Computed values

the gas-phase reaction InCl2(NHiPr) → InHCl2 + HN=CMe2 was studied in ωB97M(2)//PBE0-D3(BJ) (remark: not checked against measurements), where its one-step activation enthalpy at 298 K equals 134.3 kJ mol⁻¹.

Within transition-state theory on optB88-vdW//r2SCAN+rVV10, tris(dimethylamino)silane adsorbed on a full inhibitor layer of (dimethylamino)trimethylsilane (bound by SiMe3(NMe2) → SiC5H14N* + ½ H2; 1.9 per nm²) on clean ruthenium (0001) surface (A = 1.57 nm² per cell) (remark: not checked against measurements; with estimated vibrations) is found to have a base-10 logarithm of the rate constant for desorption of the intact molecule in s⁻¹ at 150 °C of 11.2 and a base-10 logarithm of the rate constant for desorption of the intact molecule in s⁻¹ at 250 °C of 12.6.